Calculated properties

r²SCAN-D4//ωB97X-D3(BJ) gives the gas-phase reaction Al(CH3CH(CH3)O)(CH3)2 + B(OH)(OSiH3)2 → Al(OB(OSiH3)2)(CH3CH(CH3)O)(CH3) + CH4 (second reactant: a molecular model of boron's hydroxyl; surface modeled: silica) (remark: not checked against measurements) an enthalpy of activation at 298 K (singlet pathway, from separated reactants) of -28.8 kJ mol⁻¹. LAK on r²SCAN geometries gives an O vacancy (charge +1; the missing O was bonded to 1 In, 1 Ga and 1 Zn; nearest metals Zn at 1.8 Å, In at 1.9 Å, Ga at 2.4 Å, Zn at 3.0 Å and In at 3.3 Å) in amorphous phase of In-Ga-Zn-O with 2:1:2 cation stoichiometry (remark: not checked against measurements; a learned potential made the glass; this form is never the stable one in HSE06) a standard deviation σ of the entire In, Ga and H hyperfine pattern in ESR of 89.3 mT, a second-moment width √M2 of the full In, Ga and H ESR hyperfine envelope omitting the nucleus with the largest share of M2 of 8.9 mT and a spin-density participation ratio normalised to a cell of about 160 atoms of 0.057. ωB97M-V//PBE0-D3(BJ) gives the gas-phase reaction SiH3(NSi2H6) + NH3 → SiH2(NH2)(NSi2H6) + H2 (NSi2H6: disilylamido) a molar enthalpy of reaction, Δ_rH_m, at 298 K of -55.1 kJ mol⁻¹, a ΔG_rxn at 298 K and 1 bar of -50 kJ mol⁻¹, a ΔG_rxn at 500 K and 1 bar of -47 kJ mol⁻¹ and a ΔG_rxn at 700 K and 1 bar of -45 kJ mol⁻¹. r²SCAN+rVV10 predicts that the reaction O-H* + Hf(MeCp)2Me(OMe) → O-Hf(MeCp)2(OMe)* + CH4 (Hf(MeCp)2Me(OMe) = methoxo(methyl)bis(methylcyclopentadienyl)hafnium) on beta-Si₃N₄ (0001) with 6.0 OH and 6.0 NH groups per nm² (slab cell with a surface area of 1.50 nm²) (remark: the slab has a lower form) has a length of the new Hf-O bond in the product of 2.06 angstrom. HSE06 on r²SCAN geometries gives an O atom (bonded to 3 Zn; to 4 Zn without the defect; 2.75 Å from the defect) at an O vacancy (charge +2; the missing O was bonded to 1 In, 1 Ga and 2 Zn; nearest metals Ga at 2.0 Å, Zn at 2.1 Å, Zn at 2.6 Å, In at 2.7 Å and Zn at 3.2 Å) in amorphous phase of In-Ga-Zn-O with 1:1:4 cation stoichiometry (remark: such values missed their lab check; a learned potential made the glass; includes a lasting rearrangement of the glass) an oxygen-17 quadrupolar coupling C_Q of 2.12 MHz. LAK on r²SCAN geometries gives a Ga atom (bonded to 4 O at 1.81 to 1.91 Å) in non-crystalline InGaZnO₄ (pristine structure from quench run 3) (remark: such values missed their lab check; a learned potential made the glass) a gallium-71 quadrupolar coupling C_Q of 21.0 MHz. transition-state theory on HSE06-D3(BJ)//r²SCAN+rVV10 gives the reaction Cl* + AsH3 → AsH2* + HCl on Si(100)-(2×1) with Cl-Si-Si-Cl surface dimers (one Cl per dimer atom) (1.18 nm² surface unit cell, gas-phase pressure of 10 Pa) (remark: r2SCAN+rVV10 missed its lab check on sticking probabilities) a log10(net TOF / s⁻¹) at 150 °C, without competing reactions of -9.0, a log10(net TOF / s⁻¹) at 250 °C, without competing reactions of -7.1, a log10(net TOF / s⁻¹) at 350 °C, without competing reactions of -5.8 and a log10(net TOF / s⁻¹) at 450 °C, without competing reactions of -4.8. one-shot HSE06 on r²SCAN+rVV10 orbitals and geometries gives a vacuum-separated ZrO₂ (011) slab containing 7 cation planes and constructed from the nonpolar orthorhombic structure (space group Pbcn) (bare slab, Miller indices for a 5.0 × 5.6 × 5.2 Å cell) (remark: not checked against measurements) a polymorph energy of the bulk from which the slab was cut, measured from the monoclinic (P21/c) bulk of 108.6 meV per cation. PW6B95-D3(BJ)//ωB97X-D3(BJ) predicts that the gas-phase reaction WF6 + Si(OCH3)(OSiH3)3 → W(OSi(OSiH3)3)F5 + CH3F (second reactant: a molecular model of a methoxy group; surface modeled: silica) (remark: not checked against measurements) has an enthalpy of activation at 298 K (singlet pathway, from separated reactants) of 206.6 kJ mol⁻¹. r²SCAN+rVV10 gives one He atom in amorphous SiCN:H dielectric whose H atomic fraction is 21% (represented by Si₄₆N₃₂C₂₆H₂₈) (at the bottleneck of one simulation cell, in a ring of 9 Si, 4 C and 5 N atoms, centered 1.49 Å from the nearest atom of the unperturbed glass, shortest contact He–H 1.72 Å) (remark: not checked against measurements; the glass is a bond-switching model) a gas permeation barrier, taken as the maximum insertion energy along the easiest path through the glass with respect to the free gas of 0.63 eV, a diffusion barrier (highest point on the lowest-barrier path through the glass, relative to the lowest-energy site) of 0.65 eV and a zero-point energy correction to the permeation barrier of 0.06 eV. optB88-vdW//r²SCAN+rVV10 gives the reaction Cl* + SiH2Cl2 → H* + SiHCl3 on Si₀.₅Ge₀.₅(100)(2×1) at 1 ML Cl coverage (one Cl on each dimer atom) (slab cell with a surface area of 1.22 nm²) (remark: r2SCAN+rVV10 missed its lab check on barriers; one random arrangement of the alloy) an ETS − EIS, with the adsorbed state as initial state (IS) of 1.29 eV and a transition-state energy relative to the separated reactants of 0.95 eV. ωB97X-D3(BJ) predicts that gaseous Ru(allyl)2(CO)2⁻ (doublet, rearranged, anion of: bis(allyl)dicarbonylruthenium) has a d_min(Ru–C) of 1.857 angstrom. PBEsol at r²SCAN's lattice predicts that the nitrogen–vacancy complex (N_O–V_Sc) in cubic scandium sesquioxide (charge +2, C1 symmetry, local vibrational mode: the highest of 3) (remark: its lab check passed, but had no case like this) has an ω_harm of 1302 cm-1. harmonic transition-state theory on rev-vdW-DF2 predicts that CCHCHCHCC(ads) → CCHCHCHC(ads) + C(ads) on Rh(111) (remark: this method missed its lab check on barriers) has a log10 of the rate constant of the forward reaction in s⁻¹ at 200 °C of 4.7, a log10 of the rate constant of the forward reaction in s⁻¹ at 300 °C of 6.1, a log10 of the rate constant of the forward reaction in s⁻¹ at 400 °C of 7.1 and a log10 of the reverse rate coefficient in s⁻¹ per surface site at 300 °C, for unit coverages of the reacting species of 2.0. r²SCAN-D4//ωB97X-D3(BJ) predicts that the gas-phase dissociative ionization e⁻ + n-C3F7I → CF3CFCF2I⁺ (rearranged) + F + 2 e⁻ (parent molecule: heptafluoro-1-iodopropane) has a thermodynamic threshold (T = 0 K) of 13.07 eV. r2SCAN gives fluorine diffusing interstitially in theta-aluminum(III) oxide (path: the lowest for long-range travel along one line, charge -1) (remark: not checked against measurements) a diffusion barrier of 0.65 eV, an activation volume for migration (positive when the barrier increases with pressure) of -2.6 Å^3, a biaxial strain sensitivity of the activation energy for migration, (001) plane, tension positive of 45 meV/% and a dE_m/dε (uniaxial stress ∥ [100], tensile ε > 0) of 112 meV/%. r2SCAN predicts that silicon-doped monoclinic ZrO₂, S.G. P21/c, 3.12% cation-site doping, 3.12% of O sites vacant and uncompensated (unstressed, disorder represented by a single Zr₃₁SiO₆₂ quasirandom cell) (remark: not checked against measurements) has a short lattice constant of the pseudocubic cell of 5.160 angstrom, an intermediate edge length of the pseudocubic cell of 5.200 angstrom and a length of the longest pseudocubic cell edge of 5.338 angstrom. detailed balance with unit sticking on rev-vdW-DF2 gives SiHCl₃ adsorbed on the Si-terminated Mo₃Si(110) surface (remark: this method missed its lab check on binding energies) a log10 of the desorption rate constant in s⁻¹ at 200 °C of 11.2, a log10 of the desorption rate constant in s⁻¹ at 300 °C of 12.0 and a log10 of the desorption rate constant in s⁻¹ at 400 °C of 12.4. HSE06-D3(BJ)//r²SCAN+rVV10 gives the reaction SiCl3CH3(g) → SiCl2CH3* + Cl* (dissociative adsorption) at two neighbouring top atoms (bare C and bare C) on otherwise H-covered 4H-SiC(000-1) (0.98 nm² cell) (remark: r2SCAN+rVV10 missed its lab check on barriers; a spin crossing wasn't calculated) a surface reaction barrier from the adsorbed reactant, E_act of 1.02 eV, a transition-state energy relative to the separated reactants of 0.41 eV, an Ea,rev of 3.33 eV and an overall activation energy, largest rise from any state to a later one of 1.02 eV. PBEsol predicts that substitutional Ti (W site) at the 1/2⟨111⟩ dislocation of edge character in wolfram (W) [Im3̄m, #229] (b = 1/2⟨111⟩, ξ ∥ ⟨112⟩, (110) glide plane, defect repeated periodically every 7.7 Å along the line) has a Ti nearest-neighbour distance in bulk of 2.73 angstrom and a Löwdin atomic charge on Ti (bulk) of 0.30 e. ωB97M-V/SMD//B3LYP-D4 with no outer waters gives [Ti(OH)₃(H₂O)₃] in water (octahedral, spin multiplicity 2) an E(HOMO) of -7.433 eV, a LUMO energy (may be a diffuse state) of 0.562 eV, a solvation energy ΔE_solv in implicit solvent of -179.2 kJ mol⁻¹ and an electric dipole moment of 8.62 D. B2GP-PLYP-D3(BJ)//ωB97X-D3(BJ) predicts that the gas-phase dissociative ionization e⁻ + InH3(NMe3) → InH3⁺ (as loosely held pieces) + NMe3 + 2 e⁻ (remark: not checked against measurements) has a thermodynamic threshold (T = 0 K) of 10.47 eV. HSE06 predicts that CaIr₃Si₇ [R3̄c, #167] (r2SCAN-optimized geometry) has a ballistic conductance per unit area across the (0001) plane of 0.183 ×10¹⁵ S/m², a ballistic conductance per unit area across the (101̄0) plane of 0.260 ×10¹⁵ S/m², a ballistic conductance per unit area across the (112̄0) plane of 0.265 ×10¹⁵ S/m² and a ballistic conductance per unit area across the (101̄1) plane of 0.252 ×10¹⁵ S/m². RPBE//rev-vdW-DF2 predicts that the reaction Ni(CH3CH(CH3)NCHCHNC(CH3)CH3)(iPr-dad)* → Ni(iPr-dad)* + CH3CH(CH3)NCHCHNC(CH3)CH3* on Ni/Si-terminated NiSi(111) (iPr-dad: 1,4-diisopropyl-1,4-diazabutadiene) (remark: close to its periodic image, so may depend on the cell's size; the barrier may be far too high, as the path may not begin at the reactant's lowest pose; no saddle was found on the path) has an energy barrier of the proposed pathway from the adsorbed reactant of 1.35 eV.